Simulation summary

Calculations on a threefold-coordinated As with a dangling bond (bonded to one Al, one Ga and one In) near the interface of Al2O3 on As-terminated (001) In0.5Ga0.5As (bottom As-terminated (001) In0.5Ga0.5As/Al2O3 interface #2, site 0.8 Å into In0.5Ga0.5As) with DFT-HSE06 (remark: one site in one model; the carrier is trapped on other atoms nearby; this method missed its lab check) yield an isotropic HFCC (75As) of the atom with the largest spin population, charge state 0 of 403.4 MHz.